Q: What does derived from AMSET without the carriers' screening of phonons (r2SCAN's bands fitted to HSE06's, with spin-orbit coupling), and from the phonons' Boltzmann equation (r2SCAN+rVV10) give for rhombohedral Co4 Sb9 Sn3 Y1 in R3 (temperature: 300, bands: hse06, carriers: electrons, doping: 19)?
A: The ZT at optimal n-type doping (T = 300 K, calculated κL) is 0.71.

Task: estimate the derived from AMSET without the carriers' screening of phonons (r2SCAN's bands fitted to HSE06's, with spin-orbit coupling), and from the phonons' Boltzmann equation (r2SCAN) result for tetragonal Ra2 Sb4 Si1 in I-42d (temperature: 300).
Answer: ZT at optimal n-type doping (T = 300 K, calculated κL) 0.31

Q: What does derived from AMSET without the carriers' screening of phonons (r2SCAN's bands fitted to HSE06's, with spin-orbit coupling), and from the phonons' Boltzmann equation (r2SCAN+rVV10) give for monoclinic Hg1 Te6 in C2?
A: The ZT at optimal n-type doping (T = 300 K, calculated κL) is 0.40.